DFT results

[r2SCAN+U] monoclinic NaMo2O4 (sodium molybdenum oxide) [C2/c, No. 15]: maximum local moment m_max = 1.74 Bohr magnetons, μ_0M_s = 0.00 T, lowest energy among non-FM spin configurations, referenced to FM = -49 meV per magnetic atom
[r²SCAN] orthorhombic Ba3NiTe4 (barium nickel telluride) [Pmmn, No. 59]: volume per atom = 37.5 A^3/atom
[r2SCAN+rVV10] monoclinic MoMn3AlAs4 (molybdenum manganese aluminum arsenide) [P2_1/m, No. 11]: volume per atom = 17.3 A^3/atom
[r2SCAN+rVV10] TlPb2BiO4 [Pmn21]: crystal density = 9.51 g cm⁻³, energy relative to competing phases = 10 meV atom⁻¹, crystal binding energy relative to isolated atoms = 3.99 eV atom⁻¹
[r²SCAN] monoclinic AlHf2O3 (aluminum hafnium oxide) [P2_1/c, No. 14]: formation enthalpy = -2.78 eV atom⁻¹
[r2SCAN+rVV10] orthorhombic intermetallic CaHgSn [Pnma, No. 62]: crystal density = 7.62 g cm⁻³, crystal binding energy relative to isolated atoms = 2.71 eV atom⁻¹, D(EF) = 0.28 per eV per atom
[r²SCAN] orthorhombic Re2Nb2Ba3K2O13 [Cmcm, No. 63]: net spin moment = 0.00 μB/atom
[r²SCAN] orthorhombic LuNbO3 (lutetium niobium oxide) [Pnma, No. 62]: net spin moment = 0.00 μB/atom
[r²SCAN] rhombohedral LiFe6Ge4 (lithium iron germanide) [R-3m, No. 166], (02-21) slab: workfunction = 4.50 eV
[r²SCAN] La2AlCr2N5 [Cmmm]: net spin moment = 0.00 μB/atom
[r2SCAN+rVV10] PtSi2P4 [P-3m1]: formation enthalpy = -0.29 eV atom⁻¹
[r²SCAN] tetragonal RbNaN2O6 [I-42d, No. 122]: crystal density = 2.32 g cm⁻³, energy relative to competing phases = 52 meV atom⁻¹, crystal binding energy relative to isolated atoms = 3.82 eV atom⁻¹
[r²SCAN] cubic Os2FeSi (osmium iron silicide) [Fm-3m, No. 225]: calculated Eg = 0.00 eV
[r2SCAN+U] triclinic Ni3Cr4NbO12 (nickel chromium niobium oxide) [P1, No. 1]: calculated Eg = 0.61 eV
[r²SCAN] monoclinic Al3Si (aluminum silicide) [C2/m, No. 12], no spin: crystal density = 2.58 g cm⁻³, crystal binding energy relative to isolated atoms = 3.77 eV atom⁻¹, D(EF) = 0.308 per eV per atom
[derived from VASP (r2SCAN) and from the RPA on formation and cohesion (on r2SCAN's orbitals)] rock-salt ScN [Fm-3m]: formation energy difference (RPA − DFT) = 0.08 eV atom⁻¹
[r²SCAN] Ba2LaRuNb4O15 [P4/mbm], (001) surface: specific surface energy = 1.08 J m⁻²
[r2SCAN+rVV10] orthorhombic Cd2BiBr (cadmium bismuth bromide) [Pna2_1, No. 33]: net spin moment = 0.00 μB/atom
[r²SCAN] CrB-type CoY(010) slab: workfunction = 3.08 eV
[r²SCAN] Mn2Fe5GaN8 [Cm], (112) surface: specific surface energy = 1.56 J m⁻²
[r2SCAN+U] monoclinic CoFe2F8 (cobalt iron fluoride) [C2/m, No. 12]: maximum local moment m_max = 4.06 Bohr magnetons, μ_0M_s = 0.00 T, lowest energy among non-FM spin configurations, referenced to FM = -96 meV per magnetic atom
[PBEsol+DMFT at 600 K with a fixed double counting] hexagonal TiNb4S8 (titanium niobium sulfide) [P6_3/mmc, No. 194], double counting: fixed, bands: pbesol, kelvin: 600: relative DMFT spectral weight of the magnetic ions at the poorer gap edge (taken as 0 for no gap or a gap set by a wide band) = 0.00 %
[r2SCAN+U] NiIn2O5 [R-3]: formation enthalpy = -1.38 eV atom⁻¹
[r²SCAN] orthorhombic LaMoN3 (lanthanum molybdenum nitride) [Ama2, No. 40]: compression modulus = 118 GPa